First-principles data

Compound & Space group & Method & Remark & Result \\
\hline
ZrHfN2O & I4mm & DFT-LDA & doubtful & hole effective mass mh* harmonically averaged over directions 0.582 m_e \\
AlGaB2As3P & Pm & HLE17 & - & hole effective mass mh* harmonically averaged over directions 0.223 m_e \\
TaK2SCl5 & I4mm & N12 & doubtful & hole effective mass mh* harmonically averaged over directions 1.720 m_e \\
RbLi2As & Fm-3m & DFT-LDA & - & hole effective mass mh* harmonically averaged over directions 0.237 m_e \\
Cd2BeS2Se & Imm2 & DFT (r2SCAN) & - & hole effective mass mh* harmonically averaged over directions 0.396 m_e; VRH shear modulus G 23.77 GPa; E_VRH 63.71 GPa; νH 0.341; longitudinal sound speed in the polycrystalline material 4.591 km/s \\
SnHgCs2S4 & C2 & AK13 & doubtful & hole effective mass mh* harmonically averaged over directions 5.416 m_e \\
BiSbAlS4Cl & Cm & rVV10 & - & hole effective mass mh* harmonically averaged over directions 0.775 m_e; VRH shear modulus G 21.79 GPa; E_VRH 54.41 GPa; νH 0.249; longitudinal sound speed in the polycrystalline material 3.709 km/s \\
AgCaSrP & F-43m & DFT (r2SCAN) & doubtful: the gap is so narrow that the bands may be inverted & hole effective mass mh* harmonically averaged over directions 0.104 m_e \\
Ta3Li2NaO6 & Cm & GAM & - & hole effective mass mh* harmonically averaged over directions 0.823 m_e \\
SnPdF6 & R-3m & DFT (r2SCAN) & - & hole effective mass mh* harmonically averaged over directions 1.755 m_e \\
RbCdYBr3Cl3 & P1 & DFT (r2SCAN) & doubtful & hole effective mass mh* harmonically averaged over directions 2.740 m_e \\
MgB2GeN4 & I-42m & DFT (PBEsol) & doubtful & hole effective mass mh* harmonically averaged over directions 0.675 m_e \\
SnZn4Se5 & I-4 & r²SCAN+SOC & - & hole effective mass mh* harmonically averaged over directions 0.967 m_e \\
ordered PbS0.8Se0.2 & C2/m & mTASK & doubtful & hole effective mass mh* harmonically averaged over directions 0.174 m_e \\
Ba2BO3Br & P-3m1 & TM & - & hole effective mass mh* harmonically averaged over directions 1.672 m_e \\
SnMn2S6 & P-3m1 & r²SCAN+rVV10 & doubtful: the gap is so narrow that the bands may be inverted & hole effective mass mh* harmonically averaged over directions 1.065 m_e \\
WCdBa2O6 & I4/m & N12-SX & doubtful & hole effective mass mh* harmonically averaged over directions 0.846 m_e \\
ZnPSe2S & P-1 & PBEsol+D3(BJ) & - & hole effective mass mh* harmonically averaged over directions 0.587 m_e; ZnPS3–ZnPSe3 mixing energy (R-3 endmembers as reference) 3.123 meV atom⁻¹ \\
Al3GaTlAs5 & Imm2 & r²SCAN+rVV10 & - & hole effective mass mh* harmonically averaged over directions 0.175 m_e \\
ZnBaSrN2 & I4mm & MS1 & - & hole effective mass mh* harmonically averaged over directions 0.762 m_e \\
Al2GaIn3N6 & P3m1 & DFT (r2SCAN) & - & hole effective mass mh* harmonically averaged over directions 0.495 m_e \\
Cs2Au2Se3S & Amm2 & DFT (PBEsol) & - & hole effective mass mh* harmonically averaged over directions 0.951 m_e; VRH shear modulus G 11.31 GPa; E_VRH 29.02 GPa; νH 0.283; longitudinal sound speed in the polycrystalline material 2.438 km/s \\
Al3InP2Sb2 & Cm & DFT (PBEsol) & - & hole effective mass mh* harmonically averaged over directions 0.234 m_e; VRH shear modulus G 30.85 GPa; E_VRH 79.49 GPa; Γ-point frequency of the computational cell's topmost phonon branch 387.7 1/cm; νH 0.288; HV (empirical estimate) 4.659 GPa \\
Ca3At2I4 & P-1 & DFT-LDA & - & hole effective mass mh* harmonically averaged over directions 0.530 m_e; VRH shear modulus G 8.70 GPa; E_VRH 22.09 GPa; Γ-point frequency of the computational cell's topmost phonon branch 219.2 1/cm; CaAt2–CaI2 mixing energy (P-3m1 endmembers as reference) 0.922 meV atom⁻¹; νH 0.270 \\